{"compound": "HfTaC2", "space_group": "P3m1", "system": "Nb substituting for Hf (site 1 of 3), 1 in 9", "method": "HSE", "remark": "doubtful: it includes the strain energy of another functional's geometry", "substitutional energy [eV]": 0.94}
{"compound": "monoclinic LaNbO4", "system": "In_Nb defect, 1 in 4", "method": "HSE", "substitutional energy [eV]": 9.29}
{"compound": "ScBi3Sb2Te9", "space_group": "P3m1", "system": "Pb_Bi defect (site 3 of 3), 1 in 9", "method": "vdW-DF3-opt2", "remark": "doubtful: it includes the strain energy of another functional's geometry", "substitutional energy [eV]": -0.13}
{"compound": "AgCu2PS4", "space_group": "Pmn21", "system": "Br substituting for S (site 1 of 3), 1 in 16", "method": "r²SCAN+D3(BJ)-ATM", "substitutional energy [eV]": 0.93}
{"compound": "fergusonite LuTaO4", "space_group": "C2/c", "system": "Au_Ta defect, 1 in 4", "method": "r²SCAN+rVV10", "remark": "doubtful: it includes the strain energy of another functional's geometry", "substitutional energy [eV]": 12.69}
{"compound": "Mg2GeO4", "space_group": "I41/amd", "system": "Ti substituting for Mg, 1 in 8", "method": "BLYP", "remark": "doubtful: it includes the strain energy of another functional's geometry", "substitutional energy [eV]": 1.06}
{"compound": "Rh", "space_group": "Fm-3m", "system": "Mn_Rh defect, 1 in 27", "method": "PET-OMat-S (machine-learned potential)", "substitutional energy [eV]": -0.47}
{"compound": "rock-salt NbC", "system": "Cd_Nb defect, 1 in 16", "method": "r²SCAN", "substitutional energy [eV]": 5.75}
{"compound": "Cs2KNiF6", "space_group": "Fm-3m", "system": "Sr_Cs defect, 1 in 8", "method": "r²SCAN", "substitutional energy [eV]": -5.92}
{"compound": "Zr4BN2", "space_group": "Cmcm", "system": "C substituting for N, 1 in 12", "method": "HSE", "substitutional energy [eV]": 1.84}
{"compound": "ScNbAs", "space_group": "P4/nmm", "system": "Ti_Sc defect, 1 in 8", "method": "optB88-vdW", "remark": "doubtful: it includes the strain energy of another functional's geometry", "substitutional energy [eV]": 0.72}
{"compound": "hexagonal ZnTiO3", "system": "Co_Zn defect, 1 in 8", "method": "r²SCAN", "substitutional energy [eV]": 0.91}
{"compound": "alpha-Ti", "system": "Al_Ti defect, 1 in 36", "method": "r²SCAN+SOC", "remark": "doubtful: it includes the strain energy of another functional's geometry", "substitutional energy [eV]": -1.00}
{"compound": "Nb5Si3", "space_group": "Fmmm", "system": "Ti_Nb defect (11-fold site), 1 in 20", "method": "GGA-PBEsol", "substitutional energy [eV]": -0.27}
{"compound": "HfFe4Pt", "space_group": "F-43m", "system": "Ti_Hf defect, 1 in 4", "method": "rVV10", "remark": "doubtful: it includes the strain energy of another functional's geometry", "substitutional energy [eV]": 0.44}
{"compound": "Nb2Fe", "space_group": "I4/mcm", "system": "Mn_Fe defect, 1 in 8", "method": "GGA-PBEsol", "substitutional energy [eV]": 0.36}
{"compound": "kesterite-type Cu2ZnGeS4", "system": "Ag_Zn defect, 1 in 4", "method": "PET-MAD-S 1.6 (machine-learned potential)", "substitutional energy [eV]": 1.68}
{"compound": "MnPt4Pd3", "space_group": "C2/m", "system": "Cu_Pd defect (next to 4 Mn and 8 Pt), 1 in 12", "method": "HSE", "remark": "doubtful: it includes the strain energy of another functional's geometry", "substitutional energy [eV]": 0.33}
{"compound": "SiGe", "space_group": "P1", "system": "Bi substituting for Si (site 6 of 7), 1 in 14", "method": "PET-OMAD-S (machine-learned potential)", "substitutional energy [eV]": 1.30}
{"compound": "Sr2Pt4Ga3As", "space_group": "C222", "system": "Co_Pt defect (site 1 of 3), 1 in 12", "method": "r²SCAN+rVV10", "remark": "doubtful: it includes the strain energy of another functional's geometry", "substitutional energy [eV]": 1.71}
{"compound": "TaRuRh2", "space_group": "P4/mmm", "system": "Pt_Ru defect, 1 in 8", "method": "LDA", "remark": "doubtful: it includes the strain energy of another functional's geometry", "substitutional energy [eV]": -1.07}
{"compound": "Nb2Tl5S4Cl9", "space_group": "Immm", "system": "Pb_Tl defect (6-fold site), 1 in 10", "method": "SevenNet-l3i5 (machine-learned potential)", "substitutional energy [eV]": -0.14}
{"compound": "FeSi", "space_group": "Pm-3m", "system": "Hf_Fe defect, 1 in 16", "method": "GGA-PBEsol", "substitutional energy [eV]": 3.77}
{"compound": "Zr4GaSi", "space_group": "I422", "system": "Li substituting for Ga, 1 in 4", "method": "r²SCAN", "substitutional energy [eV]": 2.53}